Simulation summary

At the r2SCAN+rVV10//rev-vdW-DF2 level, a layer of adsorbed C5H5 on the Al/Rh-terminated RhAl(110) slab (1.01 nm² cell) (remark: not checked against measurements; a forced packing, past saturation) shows an integral formation energy per adsorbate at 5.9 nm⁻², CH4(g)/H2(g) references of 7.19 eV. At the r2SCAN+rVV10//rev-vdW-DF2 level, an adlayer of RuCp on Ru(10-15) (1.35 nm² cell) (remark: not checked against measurements; at best metastable in rev-vdW-DF2) shows an average formation energy per adsorbed species at 3.7 per square nanometre, referred to solid ruthenium and the gases CH4 and H2 of 5.22 eV. According to rev-vdW-DF2, CHC adsorbed on Al/Ru-terminated RuAl(110) (1.01 nm² cell) (remark: not checked against measurements) has an integral formation energy per adsorbate at 1.0 nm⁻², CH4(g)/H2(g) references of 2.27 eV, an integral formation energy per adsorbate at 2.0 nm⁻², CH4(g)/H2(g) references of 2.21 eV, an integral formation energy per adsorbate at 3.0 nm⁻², CH4(g)/H2(g) references of 2.24 eV, an integral formation energy per adsorbate at 3.9 nm⁻², CH4(g)/H2(g) references of 2.22 eV, an integral formation energy per adsorbate at 4.9 nm⁻², CH4(g)/H2(g) references of 2.42 eV and an integral formation energy per adsorbate at 5.9 nm⁻², CH4(g)/H2(g) references of 2.53 eV. According to r2SCAN+rVV10//rev-vdW-DF2, a layer of adsorbed C5H5 on a Mo(321) slab (1.67 nm² cell) (remark: not checked against measurements) has an integral formation energy per adsorbate at 4.2 nm⁻², CH4(g)/H2(g) references of 4.63 eV. At the r2SCAN+rVV10//rev-vdW-DF2 level, an adlayer of BH on Pt(111) (1.29 nm² cell) shows an integral formation energy per adsorbate at 14.8 nm⁻², BH3(g)/H2(g) references of -1.84 eV. At the optB88-vdW//rev-vdW-DF2 level, NH2 adsorbed on Si-terminated tetragonal MoSi2(112) (1.24 nm² cell) (remark: not checked against measurements; the surface itself rearranges; may be far too high, as forms that rebuild the surface were set aside) shows an integral formation energy per adsorbate at 16.1 nm⁻², NH3(g)/H2(g) references of -0.24 eV. According to optB88-vdW//rev-vdW-DF2, SiH3-covered Si-terminated ZrSi2(021) (c < a < b setting) (0.92 nm² cell) (remark: not checked against measurements) has an integral formation energy per adsorbate at 1.1 nm⁻², SiH4(g)/H2(g) references of -1.09 eV, an integral formation energy per adsorbate at 2.2 nm⁻², SiH4(g)/H2(g) references of -1.03 eV, an integral formation energy per adsorbate at 3.3 nm⁻², SiH4(g)/H2(g) references of -0.86 eV, an integral formation energy per adsorbate at 4.4 nm⁻², SiH4(g)/H2(g) references of -0.79 eV, an integral formation energy per adsorbate at 5.5 nm⁻², SiH4(g)/H2(g) references of -0.73 eV and an integral formation energy per adsorbate at 6.6 nm⁻², SiH4(g)/H2(g) references of -0.65 eV. According to RPBE//rev-vdW-DF2, atomic carbon adsorbed as a layer on Si/Ti-terminated Ti5Si3(0001) (1.44 nm² cell) (remark: not checked against measurements; the surface itself rearranges; lies above a mixture of thinner and denser layers in rev-vdW-DF2; its magnetic state may differ from rev-vdW-DF2's; the program warned about an electronic state) has an integral formation energy per adsorbate at 12.5 nm⁻², CH4(g)/H2(g) references of 1.74 eV. According to optB88-vdW//rev-vdW-DF2, F adlayer on the Ni(111) surface (0.85 nm² cell) (remark: not checked against measurements) has an average formation energy per adsorbate at a coverage of 1.2 nm⁻², relative to gas-phase F2 of -2.99 eV, an average formation energy per adsorbate at a coverage of 4.7 nm⁻², relative to gas-phase F2 of -2.98 eV, an average formation energy per adsorbate at a coverage of 7.1 nm⁻², relative to gas-phase F2 of -2.91 eV, an average formation energy per adsorbate at a coverage of 9.4 nm⁻², relative to gas-phase F2 of -2.83 eV, an average formation energy per adsorbate at a coverage of 11.8 nm⁻², relative to gas-phase F2 of -2.72 eV and an average formation energy per adsorbate at a coverage of 14.2 nm⁻², relative to gas-phase F2 of -2.60 eV. According to RPBE//rev-vdW-DF2, an adlayer of atomic Si on Ni-terminated δ-Ni2Si(100) (axes b < a < c) (1.05 nm² cell) (remark: not checked against measurements; the surface itself rearranges; at best metastable in rev-vdW-DF2) has an integral formation energy per adsorbate at 21.0 nm⁻², SiH4(g)/H2(g) references of 0.10 eV. At the RPBE//rev-vdW-DF2 level, the O* adlayer on NiSi(010) (Ni/Si termination, b < a < c) (1.16 nm² cell) (remark: not checked against measurements; the surface itself rearranges; at best metastable in rev-vdW-DF2; may be far too high, as forms that rebuild the surface were set aside) shows an average formation energy per adsorbate at a coverage of 17.3 nm⁻², relative to gas-phase O2 of -2.66 eV. According to r2SCAN+rVV10//rev-vdW-DF2, an adlayer of atomic O on Si-terminated C49-TiSi2(021) (axes a < c < b) (1.36 nm² cell) (remark: not checked against measurements; the surface itself rearranges; may be far too high, as forms that rebuild the surface were set aside) has an average formation energy per adsorbate at a coverage of 14.7 nm⁻², relative to gas-phase O2 of -3.86 eV and an average formation energy per adsorbate at a coverage of 16.9 nm⁻², relative to gas-phase O2 of -3.87 eV. At the rev-vdW-DF2 level, an adlayer of atomic N on Si-terminated tetragonal WSi2(112) (1.24 nm² cell) (remark: not checked against measurements; the surface itself rearranges; may be far too high, as forms that rebuild the surface were set aside) shows an average formation energy per adsorbate at a coverage of 12.1 nm⁻², relative to gas-phase N2 of -0.70 eV and an average formation energy per adsorbate at a coverage of 12.9 nm⁻², relative to gas-phase N2 of -0.65 eV. At the r2SCAN+rVV10//rev-vdW-DF2 level, an adlayer of Cp on N-terminated ε-TaN(10-11) (1.12 nm² cell) (remark: not checked against measurements) shows an integral formation energy per adsorbate at 0.9 nm⁻², CH4(g)/H2(g) references of 4.08 eV, an integral formation energy per adsorbate at 1.8 nm⁻², CH4(g)/H2(g) references of 4.23 eV and an integral formation energy per adsorbate at 3.6 nm⁻², CH4(g)/H2(g) references of 4.51 eV. At the optB88-vdW//rev-vdW-DF2 level, CH2CHCH2 adsorbed on Al/Ir-terminated IrAl(110) (1.02 nm² cell) (remark: not checked against measurements) shows an integral formation energy per adsorbate at 1.0 nm⁻², CH4(g)/H2(g) references of 2.01 eV, an integral formation energy per adsorbate at 2.0 nm⁻², CH4(g)/H2(g) references of 1.97 eV, an integral formation energy per adsorbate at 2.9 nm⁻², CH4(g)/H2(g) references of 2.05 eV, an integral formation energy per adsorbate at 3.9 nm⁻², CH4(g)/H2(g) references of 2.08 eV, an integral formation energy per adsorbate at 4.9 nm⁻², CH4(g)/H2(g) references of 2.45 eV and an integral formation energy per adsorbate at 7.8 nm⁻², CH4(g)/H2(g) references of 3.31 eV. According to r2SCAN+rVV10//rev-vdW-DF2, NH2 adlayer on Al-terminated Al3Ti(110) (1.4 nm² cell) (remark: not checked against measurements; the surface itself rearranges) has an integral formation energy per adsorbate at 8.6 nm⁻², NH3(g)/H2(g) references of -0.83 eV, an integral formation energy per adsorbate at 10.0 nm⁻², NH3(g)/H2(g) references of -0.79 eV and an integral formation energy per adsorbate at 11.4 nm⁻², NH3(g)/H2(g) references of -0.76 eV.